Calculated properties

Sr-ended SrHfO3(101) (orthorhombic perovskite structure)/Cd(0001) interface by r²SCAN+rVV10 -> interface distance d_int 2.86 Å
ZrO2(110) (polar orthorhombic hafnia structure)/Au(111) interface by r²SCAN+rVV10 -> interface distance d_int 2.36 Å
Al(111) on LiF(001) (rock salt structure) by r²SCAN+rVV10 -> interface distance d_int 2.39 Å
MgO(110) (rock salt structure)/Al3Sc(111) interface by r²SCAN+rVV10 -> interface distance d_int 2.12 Å